Calculated properties

According to HISS, ordered Sn0.5Ge0.25Si0.25 in I2_12_12_1, no. 24 has a calculated band gap of 0.53 eV.